With r²SCAN+U+rVV10, we obtain for Br9 Cr2 Cs3 Na1 in P-3m1 a 300 K effective density of valence-band states NV of 2.1e+20 per cm³, a separation of the two highest valence bands in the VBM spin channel of 1.11 eV and a separation of the valence-band edges of the two spin channels of 1.16 eV.

With r²SCAN+rVV10, we obtain for C8H8DyNO9 in P-1 a 300 K effective density of valence-band states NV of 9.6e+20 per cm³ and an E(VB) − E(VB−1) of 0.08 eV.

Calculations on Rb3GdSi2O7 in P63/mmc with DFT (r2SCAN) yield a 300 K effective density of valence-band states NV of 2.2e+20 per cm³, a separation of the two highest valence bands in the VBM spin channel of 0.00 eV and a separation of the valence-band edges of the two spin channels of 0.00 eV.

Calculations on K2PtPu3O12 in P1 with DFT (r2SCAN) yield a 300 K effective density of valence-band states NV of 3.3e+20 per cm³, a separation of the two highest valence bands in the VBM spin channel of 0.07 eV and a separation of the valence-band edges of the two spin channels of 0.01 eV.